## 4H-SiC (space group P63mc), Mg on C's site, 4H polytype, quasi-cubic (k) C site, neutral, Mg relaxed off the site, like an interstitial beside a vacancy, 1e20 defects/cm³
PBEsol (partly with r²SCAN force constants) + T-matrix and Boltzmann transport results
remark: the same calculation in r2SCAN missed its lab check; from a small supercell, whose images affect the defect strongly
mean phonon-defect scattering rate at 2 THz (mass perturbation only): 0.016 ns⁻¹
mean phonon-defect scattering rate at 3 THz (mass perturbation only): 0.086 ns⁻¹
mean phonon-defect scattering rate at 4 THz (mass perturbation only): 0.30 ns⁻¹
mean phonon-defect scattering rate at 6 THz (mass perturbation only): 2.2 ns⁻¹
mean phonon-defect scattering rate at 8 THz (mass perturbation only): 11 ns⁻¹
mean phonon-defect scattering rate at 12 THz (mass perturbation only): 7.1 ns⁻¹

## wurtzite AlN alloyed with Sc at 4.17% of the cation sites, zero stress, one Al46Sc2N48 special quasirandom structure (SQS), single-domain
HSE06 results
elastic constant C11: 392 GPa
elastic constant C12: 142 GPa
elastic constant C13: 115 GPa
elastic constant C33: 355 GPa
elastic constant C44: 119 GPa

## cubic silver (space group #225), W on Ag's site at the intrinsic stacking fault on (111)
RPBE on r²SCAN geometries results
remark: not checked against measurements
segregation energy at the site closest to the fault plane (negative = bound): 0.040 eV
ΔE_seg (most favorable site near the fault, negative = segregation favored): 0.003 eV

## electron-impact ion-pair formation from gas-phase PbI3 giving rearranged PbI2⁺ and I⁻
CCSD(T)//ωB97X-D3(BJ) results
remark: not checked against measurements
thermochemical threshold at 0 K: 6.18 eV